ordered CdMnSe0.5Te1.5 (space group P3m1, no. 156) / PBEsol+DMFT (remark: not the ground state) / largest lasting moment of a d shell in the paramagnet 4.852 μB / largest instantaneous moment of a d shell 4.867 μB